CdAl (R-3m) by rSCAN (remark: doubtful: it includes the strain energy of another functional's geometry) → enthalpy of formation 0.14 eV per atom
MnFe₃ (P4/mmm) by DFT (PBE) (remark: doubtful: it includes the strain energy of another functional's geometry) → enthalpy of formation 0.10 eV per atom